optB88-vdW//rev-vdW-DF2 gives the cyclo[CCHCHCHCH](a) → CHCHCHCHC(a) step on a TiN(100) slab with mixed N–Ti termination (remark: the same calculation in rev-vdW-DF2 missed its lab check) an activation barrier from the adsorbed reactant of 1.90 eV. rev-vdW-DF2 predicts that Al(CH3)2Br(ads) → Al(CH3)Br(ads) + CH3(ads) on mixed-terminated (Al/Sc) Al3Sc(111) (remark: this method missed its lab check) has an activation barrier from the adsorbed reactant of 0.44 eV and an energy of the transition state relative to the gas-phase reactant of -1.03 eV. r2SCAN+rVV10//rev-vdW-DF2 gives Rh(CH2CHCH2)(CO)* dissociation into Rh(CH2CHCH2)* and CO* on Rh(111) (remark: the same calculation in rev-vdW-DF2 missed its lab check; an earlier saddle may be higher; the slab's lower magnetic state isn't used) an activation barrier from the adsorbed reactant of 0.20 eV. r2SCAN+rVV10//rev-vdW-DF2 predicts that the splitting of adsorbed CH into adsorbed carbon and hydrogen atoms on the molybdenum (110) surface already carrying 10.7 oxygen atoms per square nanometer (1.12 nm² of surface per periodic cell) (remark: the same calculation in rev-vdW-DF2 missed its lab check on clean surfaces' barriers; the layer has a lower arrangement that the search missed; the layer rearranges into a higher form than its reference, and a lower one may exist) has an activation barrier from the adsorbed reactant of 1.02 eV and an energy of the transition state less that on the clean surface, both relative to the gas of 0.35 eV. optB88-vdW//rev-vdW-DF2 gives splitting of cyclo[CH(SiCl)CHCHCHCH]* into cyclopentadienyl* and SiCl* on C54-type TiSi2(111) with Si termination (remark: the same calculation in rev-vdW-DF2 missed its lab check) an activation barrier from the adsorbed reactant of 0.77 eV. RPBE//rev-vdW-DF2 predicts that the reaction CO* → C* + O* on Mo/N-terminated β-Mo2N(001) has an activation barrier from the adsorbed reactant of 1.08 eV and an energy of the transition state relative to the gas-phase reactant of -0.30 eV. rev-vdW-DF2 gives CH3CH(ads) → CH2CH(ads) + H(ads) on the Ni(111) surface (remark: this method missed its lab check) an activation barrier from the adsorbed reactant of 0.54 eV. RPBE//rev-vdW-DF2 predicts that CH3CNCH2* → CH2CNCH2* + H* on the Al-terminated θ-CuAl2(001) surface has an activation barrier from the adsorbed reactant of 1.32 eV. rev-vdW-DF2 gives the reaction Ru(dmbd)(CO)3* → Ru(dmbd)(CO)2* + CO* on Ru(0001) precovered with 5.0 O per nm² (1.59 nm² cell, dmbd: 2,3-dimethylbutadiene) (remark: this method missed its lab check on clean surfaces' barriers) an activation barrier from the adsorbed reactant of 0.09 eV, an energy of the transition state relative to the gas-phase reactant of -2.93 eV and an energy of the transition state less that on the clean surface, both relative to the gas of 0.63 eV. RPBE//rev-vdW-DF2 gives the reaction Ni(acac)2* → Ni(CH3C(O)CC(CH3)O)(acac)* + H* on Al/Ni-terminated NiAl(110) (acac: acetylacetonate) (remark: a much lower path may exist) an activation barrier from the adsorbed reactant of 2.36 eV and an energy of the transition state relative to the gas-phase reactant of 2.42 eV. optB88-vdW//rev-vdW-DF2 predicts that the reaction Mo((CH3)3CN)2* → Mo(CH3C(CH2)(CH3)N)((CH3)3CN)* + H* on Si-terminated tetragonal MoSi2(112) (remark: the same calculation in rev-vdW-DF2 missed its lab check) has an activation barrier from the adsorbed reactant of 1.87 eV. rev-vdW-DF2 gives the reaction H2* → 2 H* on Si-terminated TiSi(210) (axes b < c < a) (remark: this method missed its lab check) an activation barrier from the adsorbed reactant of 0.64 eV and an energy of the transition state relative to the gas-phase reactant of 0.25 eV.